{"formula": "CaLa2Ag6", "sg": "P6/mmm, no. 191", "case": "-1.6% uniaxial deformation along [11-20]", "xc": "HSE06", "average volume per atom [Å³ per atom]": 25}
{"formula": "Sr3GeO", "sg": "Pnma, no. 62", "case": "under 2 GPa pressure", "xc": "r²SCAN", "longest Ge–neighbour distance in the first coordination sphere [Å]": 3.527, "relative volume change [%]": -3.680}
{"formula": "SrY2S3", "sg": "P-3m1, no. 164", "case": "17% unlike-species pairs, P-3m1 ordering", "xc": "MACE-MPA-0 (machine-learned potential)", "relative energy vs. the P-3m1 ordering with 33% heteroatomic pairs [meV per atom]": 9.664}
{"formula": "SnCd3STe3", "sg": "P3m1, no. 156", "xc": "PBEsol", "length of lattice vector a [Å]": 4.677, "c-axis lattice parameter [Å]": 13.91, "density [g/cm3]": 5.487, "average nearest-neighbor distance ⟨dNN⟩ [Å]": 2.746}
{"formula": "Pt2Ge2TeSe", "sg": "P21", "xc": "rMS-RPBEl", "computed bandgap [eV]": 0.1}
{"formula": "Li7TaO6", "sg": "R3", "case": "+1% biaxial strain in the (10-10) plane", "xc": "evGW0@r2SCAN", "computed bandgap [eV]": 7.3}
{"formula": "LuAuTe2", "sg": "R-3m", "xc": "PBEsol", "remark": "without LO-TO splitting", "highest phonon wavenumber at q = 0 (without LO–TO splitting) [cm^-1]": 128}
{"formula": "PbHfS3", "sg": "R3c, no. 161", "case": "under biaxial strain of -0.8% in the (0001) plane", "xc": "GLLB-SC", "electron band mass [m_0]": 0.46}
{"formula": "CdZnSnO4", "sg": "Pmma, no. 51", "xc": "MACE-MPA-0 (machine-learned potential)", "bulk modulus B0 [GPa]": 128}
{"formula": "ScZn4As2", "sg": "P42/mnm, no. 136", "xc": "r²SCAN", "density [g/cm3]": 6.061, "average nearest-neighbor distance ⟨dNN⟩ [Å]": 2.686, "length of lattice vector a [Å]": 8.094, "c-axis lattice parameter [Å]": 3.817, "mean bond length between the Zn site and its 9 nearest neighbours [Å]": 2.732}
{"formula": "Sr2SiGeH12", "sg": "R-3m", "case": "+2.4% biaxial strain in the (0001) plane, other dimensions held", "xc": "PBEsol", "remark": "doubtful", "reciprocal of the direction-averaged inverse hole effective mass [m_0]": 0.573}
{"formula": "Ba2SnTe3", "sg": "C2/c, no. 15", "case": "under 3 GPa pressure", "xc": "r²SCAN", "remark": "doubtful", "electron band mass [m_0]": 0.51}